When tetragonal calcium tungstate (biaxially strained by +0.75% in the (001) plane) is calculated with r²SCAN, the lowest q = 0 optical phonon frequency ν_opt (minus sign if imaginary) is 87.73 cm-1, the mean clamped-ion dielectric constant is 3.583, the directionally averaged long-wavelength refractive index is 1.893 and the double refraction (n_e − n_o) is 0.009. Experiment gives unstrained CaWO4 (scheelite, I41/a) an electronic permittivity of 3.65 (in the basal plane), a refractive index of 1.92 (at 589 nm, mean index) and a size of the birefringence of 0.017 (at 589 nm).